First-principles data

Formula & Space group & Theory & Remark & Result \\
\hline
V-Fe-Ir compound V5FeIr4 & P4/mmm, No. 123 & r2SCAN & - & Fermi-level DOS including spin-orbit effects 0.90 per eV per atom; atomisation energy per atom including spin-orbit effects 5.76 eV/atom \\
Ra2SmReO6 & Fm-3m & r2SCAN & 4f levels left out & Fermi-level DOS including spin-orbit effects 0.34 per eV per atom \\
manganese ruthenium iridium silicide MnRuIrSi & F-43m, No. 216 & r2SCAN & - & Fermi-level DOS including spin-orbit effects 0.37 per eV per atom; atomisation energy per atom including spin-orbit effects 5.67 eV/atom \\
Ti-Ta-Pt compound Ti2TaPt & P4_2/mmc, No. 131 & r2SCAN & - & Fermi-level DOS including spin-orbit effects 0.68 per eV per atom; atomisation energy per atom including spin-orbit effects 6.15 eV/atom \\
Sc-Ir-Ga-Al compound Sc2Ir2GaAl3 & Cm, No. 8 & r2SCAN & - & Fermi-level DOS including spin-orbit effects 0.54 per eV per atom \\
Yb2Cu(BO3)2 & C2/m, No. 12 & r2SCAN & - & Fermi-level DOS including spin-orbit effects 1.07 per eV per atom \\
MnTi2Te6 & C2/m & r2SCAN+rVV10 & - & Fermi-level DOS including spin-orbit effects 0.35 per eV per atom \\
Ti2RhPt & P4/mmm & r2SCAN & - & Fermi-level DOS including spin-orbit effects 0.74 per eV per atom; atomisation energy per atom including spin-orbit effects 5.81 eV/atom \\
Hf-Fe-Ga compound HfFe6Ga6 & Immm, No. 71 & r2SCAN & - & Fermi-level DOS including spin-orbit effects 0.38 per eV per atom \\
Ca-Rh-Pt-Al compound CaRhPtAl5 & Imm2, No. 44 & r2SCAN & - & Fermi-level DOS including spin-orbit effects 0.41 per eV per atom; atomisation energy per atom including spin-orbit effects 4.59 eV/atom \\
cerium tantalum tungsten nitride Ce2TaWN6 & P2_1/c, No. 14 & r2SCAN & - & Fermi-level DOS including spin-orbit effects 0.56 per eV per atom \\
bismuth zinc ruthenium oxide Bi6Zn2Ru8O27 & C2, No. 5 & r2SCAN & - & Fermi-level DOS including spin-orbit effects 0.16 per eV per atom \\
ordered Sc3Te0.5Se1.5 & P2_1/m, No. 11 & r2SCAN & - & Fermi-level DOS including spin-orbit effects 0.48 per eV per atom \\
Ba2Au6SiBi & R-3m, No. 166 & r2SCAN & - & Fermi-level DOS including spin-orbit effects 0.26 per eV per atom \\
W-Ni-Rh compound WNiRh & Imm2, No. 44 & r2SCAN & - & Fermi-level DOS including spin-orbit effects 0.68 per eV per atom; atomisation energy per atom including spin-orbit effects 5.93 eV/atom \\
hafnium copper antimonide Hf6CuSb2 & P-62m, No. 189 & r2SCAN & - & Fermi-level DOS including spin-orbit effects 0.65 per eV per atom \\
Ca-Au-Bi compound CaAuBi2 & I4/mmm, No. 139 & r2SCAN+rVV10 & - & Fermi-level DOS including spin-orbit effects 0.33 per eV per atom \\
Ti-W-Mn-Fe compound TiWMnFe & F-43m, No. 216 & r2SCAN & - & Fermi-level DOS including spin-orbit effects 0.60 per eV per atom; atomisation energy per atom including spin-orbit effects 5.02 eV/atom \\
La-Pd-Sn compound LaPd2Sn2 & C2/m, No. 12 & r2SCAN & - & Fermi-level DOS including spin-orbit effects 0.51 per eV per atom \\
PuSeS & P21/c & r2SCAN & - & Fermi-level DOS including spin-orbit effects 0.64 per eV per atom \\
Pd-Sn-Bi compound Pd2SnBi & Pbcm, No. 57 & r2SCAN & - & Fermi-level DOS including spin-orbit effects 0.46 per eV per atom \\
B2 MgAu & - & r2SCAN & - & Fermi-level DOS including spin-orbit effects 0.27 per eV per atom \\
calcium rhodium antimonide CaRh6Sb4 & P-6m2, No. 187 & r2SCAN & - & Fermi-level DOS including spin-orbit effects 0.50 per eV per atom \\
NiTa8C4S8 & R-3m, No. 166 & r2SCAN & - & Fermi-level DOS including spin-orbit effects 0.21 per eV per atom; atomisation energy per atom including spin-orbit effects 6.65 eV/atom \\
AsTe & Fm-3m, No. 225 & r2SCAN+rVV10 & - & Fermi-level DOS including spin-orbit effects 0.48 per eV per atom \\
thallium manganese vanadium selenide Tl2MnV2Se6 & C2/m, No. 12 & r2SCAN+rVV10 & - & Fermi-level DOS including spin-orbit effects 0.35 per eV per atom \\
Ta-Nb-Rh compound Ta6Nb5Rh & Immm, No. 71 & r2SCAN & - & Fermi-level DOS including spin-orbit effects 0.94 per eV per atom; atomisation energy per atom including spin-orbit effects 6.97 eV/atom \\
Sc6Ge2Te3Se & C2/m, No. 12 & r2SCAN & - & Fermi-level DOS including spin-orbit effects 0.40 per eV per atom \\
Sr8MgPt2 & C2/m & r2SCAN & - & Fermi-level DOS including spin-orbit effects 0.88 per eV per atom \\
Sr-Cu-Au-Zn compound SrCuAu4Zn2 & R-3m, No. 166 & r2SCAN & - & Fermi-level DOS including spin-orbit effects 0.34 per eV per atom \\
gold antimonide Au3Sb & Pm-3m, No. 221 & r2SCAN & - & Fermi-level DOS including spin-orbit effects 0.33 per eV per atom \\
Zr-Ru-Ir-Ga compound Zr3Ru2IrGa3 & P-62m, No. 189 & r2SCAN & - & Fermi-level DOS including spin-orbit effects 0.59 per eV per atom \\